Crystal, Space group, Case, Theory, Remark, Result
interstitial hydrogen in low-density amorphous InGaZnO4 (4.75 g/cm³), -, independent structural model 5 with 168 atoms, HSE06, a learned potential made the glass; not checked against measurements; the RPA puts such levels lower in energy, "transition level below conduction band (+1/-1, between each charge's most stable site, counting only the hydride at -1) -0.44 eV; transition level below conduction band (+1/-1, between each charge's most stable site) -0.30 eV"
clean ruthenium (0001) surface, -, "reaction Hf(NEtMe)4 → Hf(NEtMe)3* + NEtMe* (Hf(NEtMe)4 = tetrakis(ethylmethylamido)hafnium) at a full inhibitor layer of acetic acid (bound by AcOH → C2H3O2* + ½ H2; 7.6 per nm²), 1.57 nm² periodic slab, gas held at 10 Pa", transition-state theory on r²SCAN+rVV10, "not checked against measurements; a surface atom is drawn up, over an unknown barrier; from a constrained structure, not a true saddle; its electronic state is in doubt; the final products' energy is unknown; with estimated vibrations", "log10 of the net rate per site in s⁻¹, ignoring competing reactions (150 °C) -72.8; log10 of the net rate per site in s⁻¹, ignoring competing reactions (250 °C) -60.2; log10 of the net rate per site in s⁻¹, ignoring competing reactions (350 °C) -51.6"
methyl-terminated OSG (SiCOH) with Me/Si ≈ 0.33 (Si30C10O55H30 cell), -, "one CO2 molecule, most stable site in a single supercell, center 3 Å from the nearest unperturbed host atom, shortest guest–host distance d(O–H) = 2.72 Å, static", r²SCAN+rVV10, the glass is a bond-switching model, harmonic wavenumber of the guest with the glass held still (highest mode) 2410 cm-1; harmonic wavenumber of the guest with the glass held still (2nd highest mode) 1350 cm-1; harmonic wavenumber of the guest with the glass held still (3rd highest mode) 640 cm-1; harmonic wavenumber of the guest with the glass held still (4th highest mode) 630 cm-1; harmonic wavenumber of the guest with the glass held still (5th highest mode) 100 cm-1; harmonic wavenumber of the guest with the glass held still (6th highest mode) 80 cm-1
clean molybdenum (110) surface, -, "reaction [S]* + Mo(CO)6 → [S]Mo(CO)5* + CO at a full inhibitor layer of benzenethiol (bound by PhSH → C6H5* + S* + ½ H2; 2.0 per nm²), 1.54 nm² periodic slab, gas held at 10 Pa", transition-state theory on optB88-vdW//r²SCAN+rVV10, not checked against measurements; an unconfirmed saddle; with estimated vibrations, "log10 of the net rate per site in s⁻¹, ignoring competing reactions (150 °C) -3.5; log10 of the net rate per site in s⁻¹, ignoring competing reactions (250 °C) -3.5; log10 of the net rate per site in s⁻¹, ignoring competing reactions (350 °C) -3.5"
adsorbate-free Cu(111), -, "O atom (in O2S; bonded to S, and to Cu of the surface; one of 2 alike) of reacted SO2Cl2 (split into O2S (on Cu) and 2 × Cl (on Cu)), 1.14 nm⁻² coverage", r²SCAN on r²SCAN+rVV10 geometries, other products may be lower, "Bader charge of O (ground state) -1.22 e; Bader charge of O (with the core hole, counting its charge) -0.80 e; adsorbate's gain of Bader electrons with the core hole (which overstates the charge transfer) 0.90"
Ge4Se3S, P-1, "interstitial B, an ordered alloy, in the growth that favours it most, with chemical potentials relative to the elements of -0.38 eV for B", r²SCAN+rVV10 with HSE06 band edges, a lower state may be missing; not checked against measurements, formation energy with Fermi level at valence band top (charge +3) 1.15 eV; formation energy with Fermi level at valence band top (charge +2) 1.57 eV; formation energy with Fermi level at valence band top (charge +1) 1.71 eV; formation energy with Fermi level at valence band top (charge 0) 2.84 eV; formation energy with Fermi level at valence band top (charge -1) 3.36 eV; formation energy with Fermi level at valence band top (charge -2) 4.21 eV
"Pca2₁ Hf0.5Zr0.5O2 with 6.25% Y on cation sites, compensated by vacancies on 1.56% of O sites", -, "(111) film, +3% biaxial strain, one Hf15Zr15Y2O63 SQS", r²SCAN+rVV10, -, volume per cation site 34.95 Å³; mean polar displacement of the anions from their fluorite sites 0.222 Å; mean in-plane stress (positive if tensile) 8.1 GPa
"MeOH adsorbed on hydroxylated monoclinic HfO2(001), with 7.6 bridging OH per nm²", -, "coverage 0.95 per nm², intact", RPBE-D3//r²SCAN+rVV10, not checked against measurements, adsorption energy (negative if bound) -0.86 eV